Si(100)-(2×1), with one Br on each dimer atom, one impact of a neutral 75 eV Ar atom, incident along the normal, aimed at a point 0.1 Å from the highest Si atom, on a line that passes 0.77 Å from Br 2.1 Å above the top and 0.10 Å from Si at the top, slab at 0 K / RPBE on r2SCAN geometries (remark: not checked against measurements; not converged with the k-mesh; a longer run might end differently; one trajectory, not a mean) / reaction energy for initial slab + free projectile → relaxed slab + outgoing species at rest: 12.75 eV
non-crystalline SiO2 having 1.4 free OH groups per nm² of surface, one impact of a neutral 25 eV O atom, incident along the normal, aimed at a point 0.1 Å from the highest Si atom, on a line that passes 1.28 Å from O at the top and 1.96 Å from H 0.1 Å above the top, slab at 0 K / r2SCAN+rVV10 on r2SCAN geometries (remark: not checked against measurements; one trajectory, not a mean; a learned potential made the glass) / reaction energy for initial slab + free projectile → relaxed slab + outgoing species at rest: 2.74 eV